With RPBE on r2SCAN geometries, we obtain for an extra Nb atom in amorphous W39Si23N38 (relaxed from the largest voids, mean over sites) (remark: the same calculation in r2SCAN missed its lab check; a learned potential made the glass; the glass settled further at some sites; other atoms move most in some hops; an estimate, as the glass settled further at some sites; single hops understate the barrier to diffusion) a dissolution energy at the saddle point of the lowest-barrier hop, relative to bulk Nb of 0.94 eV.